Calculated properties

1. α-cristobalite SiO2(101) with 4.9 single silanols per nm², reaction O-H* + O-ZrCl3* → (O)2ZrCl2* + HCl (later ligand exchange; following O-H* + ZrCl4 → O-ZrCl3* + HCl; the grafted Zr is bonded to one O and one OH of the surface), 1.63 nm² cell: HSE06-D3(BJ)//r²SCAN+rVV10 (remark: r2SCAN+rVV10 missed its lab check on barriers) activation barrier 0.70 eV, reverse barrier (from the adsorbed products) 0.16 eV, overall barrier (largest rise from any state to a later one, desorption included) 0.75 eV